## VRhSn (space group F-43m)
r²SCAN results
electron effective mass for density of states calculations: 1.1 mₑ
CB effective density of states at 300 K: 3e+19 cm⁻³
energy separation between the two lowest conduction bands: 0.51 eV
valence-band hole effective mass: 1.3 mₑ
mh* (DOS): 7.1 mₑ
Nv at 300 K: 4.7e+20 cm⁻³

## AcScWO6 (space group P-31c)
r²SCAN results
electron effective mass for density of states calculations: 2.6 mₑ
CB effective density of states at 300 K: 1.1e+20 cm⁻³
energy separation between the two lowest conduction bands: 0.12 eV
valence-band hole effective mass: 1.5 mₑ
mh* (DOS): 1.6 mₑ
Nv at 300 K: 4.9e+19 cm⁻³

## AgAuF6 (space group R-3)
r²SCAN results
electron effective mass for density of states calculations: 4.3 mₑ
CB effective density of states at 300 K: 2.3e+20 cm⁻³
energy separation between the two lowest conduction bands: 1.03 eV
valence-band hole effective mass: 0.72 mₑ
mh* (DOS): 5.4 mₑ
Nv at 300 K: 3.1e+20 cm⁻³

## NiTeO4 (space group P21/c)
r2SCAN+U results
electron effective mass for density of states calculations: 0.42 mₑ
CB effective density of states at 300 K: 6.8e+18 cm⁻³
energy difference from the first conduction band to the next with the same spin: 1.05 eV
valence-band hole effective mass: 6.6 mₑ
mh* (DOS): 13 mₑ
Nv at 300 K: 1.2e+21 cm⁻³

## C5H7N3OS (space group P-1)
r2SCAN+rVV10 results
electron effective mass for density of states calculations: 9.5 mₑ
CB effective density of states at 300 K: 7.3e+20 cm⁻³
energy separation between the two lowest conduction bands: 0.07 eV
valence-band hole effective mass: 5.9 mₑ
mh* (DOS): 8.4 mₑ
Nv at 300 K: 6.1e+20 cm⁻³

## Na3TbEr2Te6 (space group C2/m)
r2SCAN+rVV10 results
electron effective mass for density of states calculations: 1.3 mₑ
CB effective density of states at 300 K: 3.5e+19 cm⁻³
energy separation between the two lowest conduction bands: 0.33 eV
valence-band hole effective mass: 0.51 mₑ
mh* (DOS): 1.0 mₑ
Nv at 300 K: 2.7e+19 cm⁻³

## Cs3GaTe3 (space group C2/m)
r2SCAN+rVV10 results
electron effective mass for density of states calculations: 1.5 mₑ
CB effective density of states at 300 K: 4.8e+19 cm⁻³
energy separation between the two lowest conduction bands: 0.53 eV
valence-band hole effective mass: 2.9 mₑ
mh* (DOS): 3.1 mₑ
Nv at 300 K: 1.3e+20 cm⁻³

## BaSmFe2O5 (space group P4/mmm)
r2SCAN+U results
electron effective mass for density of states calculations: 8.6 mₑ
CB effective density of states at 300 K: 6.3e+20 cm⁻³
energy difference from the first conduction band to the next with the same spin: 0.46 eV
valence-band hole effective mass: 1.7 mₑ
mh* (DOS): 7.2 mₑ
Nv at 300 K: 4.8e+20 cm⁻³